We ran DFT (r2SCAN) on cubic LaScAgGa [No. 216] and found that its average partial charge on lanthanum by Bader partitioning is 1.30 e, its average partial charge on scandium by Bader partitioning is 1.45 e, its average partial charge on silver by Bader partitioning is -1.20 e and its average partial charge on gallium by Bader partitioning is -1.54 e.
We ran DFT (r2SCAN) on RuIrTe4 [P2/m] and found that its average partial charge on ruthenium by Bader partitioning is -0.08 e, its average partial charge on iridium by Bader partitioning is -0.40 e and its average partial charge on tellurium by Bader partitioning is 0.12 e.
We ran DFT (r2SCAN) on orthorhombic Cu9Ag [No. 47] and found that its average partial charge on copper by Bader partitioning is 0.01 e and its average partial charge on silver by Bader partitioning is -0.12 e.
We ran r2SCAN+rVV10 on β-Zn2(SeO3)Cl2 and found that its average partial charge on zinc by Bader partitioning is 1.32 e, its average partial charge on selenium by Bader partitioning is 2.10 e, its average partial charge on chlorine by Bader partitioning is -0.63 e and its average partial charge on oxygen by Bader partitioning is -1.16 e.
We ran r2SCAN+rVV10 on rhombohedral RaSrBiI [No. 160] and found that its average partial charge on radium by Bader partitioning is 1.35 e, its average partial charge on strontium by Bader partitioning is 1.44 e, its average partial charge on bismuth by Bader partitioning is -1.91 e and its average partial charge on iodine by Bader partitioning is -0.88 e.
We ran DFT (r2SCAN) on Sr2Au5Zn5 [Pmmm] and found that its average partial charge on strontium by Bader partitioning is 1.42 e, its average partial charge on gold by Bader partitioning is -0.78 e and its average partial charge on zinc by Bader partitioning is 0.21 e.
We ran DFT (r2SCAN) on orthorhombic CsLu2CuS4 [No. 63] and found that its average partial charge on cesium by Bader partitioning is 0.78 e, its average partial charge on lutetium by Bader partitioning is 2.00 e, its average partial charge on copper by Bader partitioning is 0.46 e and its average partial charge on sulfur by Bader partitioning is -1.31 e.
When orthorhombic Ba3Mg4Si4 [No. 71] is calculated with DFT (r2SCAN), the average partial charge on barium by Bader partitioning is 1.12 e, the average partial charge on magnesium by Bader partitioning is 1.44 e and the average partial charge on silicon by Bader partitioning is -2.28 e.